Simulation summary

1. Pa2CmO6 (space group P-3m1): r2SCAN meta-GGA Cm 5f electron count per atom (filled states) 7.1, occupied Cm 5f band center relative to the Fermi level -3.36 eV, number of electrons in occupied 2p states per O atom 4.7, mean energy of the filled oxygen 2p states measured from the Fermi level -5.59 eV
2. Zr7Ba2O16 (space group R-3): r2SCAN with spin–orbit coupling valence-band spin-splitting energy 0.00 meV, valence-band spin-splitting strength α_v 0.00 eV Å, spin-splitting energy ΔE (CB) 0.00 meV, k-linear conduction-band spin-splitting coefficient 0.00 eV Å
3. La3Pt7B2 (space group R-3m): r2SCAN meta-GGA average Bader volume of La 19.6 Å3, average Bader volume of Pt 19.6 Å3, average Bader volume of B 6.6 Å3
4. CuSrTe2Se4 (space group I-42m): r2SCAN+rVV10 N_4d(E_F) of Sr in states/(eV·Sr atom) 0.050, N_3d(E_F) of Cu in states/(eV·Cu atom) 0.28, N_5s(E_F) of Te in states/(eV·Te atom) 0.053, N_5p(E_F) of Te in states/(eV·Te atom) 0.72, N_4p(E_F) of Se in states/(eV·Se atom) 0.34